Calculated properties

crystal & symmetry & system & method & remark & result \\
\hline
TiNiSi$_4$ & #12 & neutral V$_{Ti}$ defect, periodic cell with 36 atoms & BEEF-vdW & - & average DOS within approximately ±0.4 eV of the Fermi level 0.367 states/eV per atom \\
Ti3Al7 & C2/m & (110) surface, 15.0 Å film & r2SCAN meta-GGA & - & vacuum work function 4.03 eV \\
F6 Na1 Rh1 & Fm-3m & O substituting for F, 16.7% O-doped & DFT-LDA & doubtful: the average over energy may be far from the value at the Fermi level itself, and can even change the other way & average DOS within approximately ±0.4 eV of the Fermi level 0.501 states/eV per atom \\
Ca$_3$InN$_3$ & #63 & neutral N$_{i}$ defect, periodic cell with 28 atoms & r2SCAN meta-GGA & - & greatest distance moved by any host atom 0.358 angstrom \\
Co$_2$B & #140 & Sb$_{Co}$ defect, 1 out of 16 & HSE06 hybrid DFT & - & substitutional energy 1.75 eV \\
Sc$_3$Te$_2$S$_2$ & #12 & - & GGA-PBEsol & - & bulk modulus B$_0$ 62 GPa \\
Hf$_2$Zr$_3$N$_4$(10$\bar{1}$0) surface & #164 & 11.1 Å thick film & r2SCAN meta-GGA & - & average DOS within approximately ±0.2 eV of the Fermi level 0.515 states/eV per atom \\
Pd$_5$Se$_2$ & #15 & - & HSE06 hybrid DFT & doubtful: it includes the strain energy of another functional's geometry & E$_f$ -0.34 eV/atom \\